CsErO2 (space group R-3m) by DFT (r2SCAN) (remark: doubtful: it includes the strain energy of another functional's geometry) → E_form -2.81 eV per atom
hexagonal YIr₂In (space group P6₃/mmc) by DFT (r2SCAN) → E_form -0.52 eV per atom
orthorhombic AlNbO₄ (space group P2₁2₁2) by DFT-LDA (remark: doubtful: it includes the strain energy of another functional's geometry) → E_form -3.15 eV per atom
tetragonal Fe₇Co (space group I4/mmm) by RPA@PBEsol (remark: doubtful: it includes the strain energy of another functional's geometry) → E_form -0.01 eV per atom
hexagonal Mg₂CoAl (space group P6₃/mmc) by DFT-LDA (remark: doubtful: it includes the strain energy of another functional's geometry) → E_form -0.10 eV per atom
trigonal LiNa₂F₆ (space group P321) by LAK (remark: doubtful: it includes the strain energy of another functional's geometry) → E_form -1.79 eV per atom
monoclinic C₅H₄Br₂OS₂ (space group C2/c) by DFT-LDA (remark: doubtful: it includes the strain energy of another functional's geometry) → E_form -0.24 eV per atom
hexagonal V₂CrB₆ (space group P6/mmm) by DFT (PBEsol) → E_form -0.66 eV per atom
orthorhombic Pb₂Zn₃S₂Se₃ (space group Imm2) by hybrid DFT (HSE06) → E_form -0.64 eV per atom
YGaO3 (space group Pm-3m) by DFT-LDA → E_form -2.78 eV per atom
W2TiO6 (space group P-6m2) by DFT (PBEsol) (remark: doubtful: it includes the strain energy of another functional's geometry) → E_form -2.23 eV per atom
tetragonal NiLi₈ (space group I4/mmm) by MACE-MPA-0 (machine-learned potential) → E_form 0.05 eV per atom